BaCoO2 (space group P3_121)
functional: PBEsol+U+V (U and V by linear response)
largest magnetic moment on any atom calculated with PBEsol+U+V: 2.40 Bohr magnetons

B2FeO4 (space group C2), element: Fe
functional: PBEsol+U+V (U and V by linear response)
largest magnetic moment on any atom calculated with PBEsol+U+V: 3.37 Bohr magnetons

CoF6Mg2 (space group P4_2/mnm), element: Co
functional: PBEsol+U+V (U and V by linear response)
largest magnetic moment on any atom calculated with PBEsol+U+V: 2.62 Bohr magnetons

Ca2F6Fe (space group Immm)
functional: PBEsol+U+V (U and V by linear response)
largest magnetic moment on any atom calculated with PBEsol+U+V: 3.58 Bohr magnetons

Mn2O(SO4) (space group I41/amd), element: Mn
functional: PBEsol+U+V (U and V by linear response)
largest magnetic moment on any atom calculated with PBEsol+U+V: 4.15 Bohr magnetons

CoI5W (space group Ama2), element: W
functional: PBEsol+U+V (U and V by linear response)
largest magnetic moment on any atom calculated with PBEsol+U+V: 2.59 Bohr magnetons

F3LiNi (space group R3c), element: Ni
functional: PBEsol+U+V (U and V by linear response)
largest magnetic moment on any atom calculated with PBEsol+U+V: 1.73 Bohr magnetons

VBr3 (space group R-3), element: V
functional: PBEsol+U+V (U and V by linear response)
largest magnetic moment on any atom calculated with PBEsol+U+V: 1.90 Bohr magnetons

Ca2TiReO6 (space group P21/c), element: Re
functional: PBEsol+U+V (U and V by linear response)
largest magnetic moment on any atom calculated with PBEsol+U+V: 1.36 Bohr magnetons